HSE06 predicts that the (Fᵢ + Zn_{Si}) complex in silicon (charge +1, spin 1, about Cs symmetry, nucleus: Si with 4 Si at 2.34 to 2.36 Å, 5.76 Å from the atom with the most spin) (remark: the ground state is unsure; not fully relaxed; sensitive to the k-mesh; the isotropic part lacks core polarization) has a ²⁹Si A-tensor principal component of least magnitude of -2.29 MHz, a median-magnitude eigenvalue of A(²⁹Si) of -2.56 MHz and a ²⁹Si HF tensor principal value Aii (largest in magnitude) of -5.36 MHz.

HSE06 gives a Ti_{Si} center in β-silicon nitride (P6₃/m) (charge -2, spin 1, about Cs symmetry, nucleus: Si with 4 N at 1.65 to 1.77 Å, 2.82 Å from the atom with the most spin) (remark: the isotropic part lacks core polarization) a ²⁹Si A-tensor principal component of least magnitude of -7.54 MHz, a median-magnitude eigenvalue of A(²⁹Si) of -8.03 MHz and a ²⁹Si HF tensor principal value Aii (largest in magnitude) of -9.42 MHz.